Calculations on an O atom (bonded to 2 In and 1 Ga; to 2 In and 2 Ga without the defect; 3.72 Å from the defect) at interstitial H (charge +1; as a hydroxyl; nearest metals Ga at 2.3 Å, In at 2.6 Å, Ga at 2.6 Å, Zn at 2.7 Å and Ga at 2.9 Å) in InGaZnO4 (amorphous) with LAK on r2SCAN geometries (remark: such values missed their lab check; a learned potential made the glass) yield a quadrupole coupling C_Q of ¹⁷O of 3.26 MHz.